DFT results

| Compound | Space group | Case | Method | Remark | Result |
|---|---|---|---|---|---|
| rhombohedral ordered NaTa<sub>0.5</sub>Nb<sub>0.5</sub>O<sub>3</sub> | R3m | - | PBEsol | doubtful | mean distance to the nearest neighbour 2.040 Å |
| WMo2Si6 | C222 | (001) surface, 6.6 Å film | HSE06 | doubtful: the k-mesh, or the interpolation on it, may be too coarse | work function 4.32 eV |
| monoclinic Hf1 N3 Ta1 Zr1 | C2 | - | revPBE | - | density of states within about 0.4 eV of the Fermi level 0.331 states/eV per atom |
| S1 Zn1 | - | slab cut parallel to the (10-10) plane, thickness of about 13 Å, with substitution of the outermost S by Se | PBEsol | - | ionization energy 5.61 eV |
| monoclinic Ge1 In2 O7 Si1 | Cm | neutral Li at an interstitial site, 33-atom supercell, referenced to the pure elements | PBE | doubtful: it includes the strain energy of another functional's geometry | formation energy -0.45 eV |
| Mn1 Nb2 | - | slab cut parallel to the (0001) plane, slab thickness ca. 11 Å, Miller indices {111} in the underlying cubic lattice, Ti substitution at the outermost Nb positions | PBEsol | - | magnetic moment 0.00 μB per atom |
| TiNbB4 | P-3m1 | - | r2SCAN | - | lattice constant a 3.065 Å; lattice constant c 6.538 Å |
| tetragonal Fe1 Mn1 | P4/mmm | - | PBE | doubtful | density of states within about 0.2 eV of the Fermi level 1.486 states/eV per atom; mean Fermi velocity 3.259 10⁵ m/s |